First-principles data

1. barium lanthanum aluminum sulfide (BaLaAlS4) in P21/m: DFT-r2SCAN hole conductivity effective mass (directional harmonic mean) 0.685 m_e
2. Ti2MnRh2PdGa2 in P-4m2: PET-OMat-S (machine-learned potential) compression modulus 179 GPa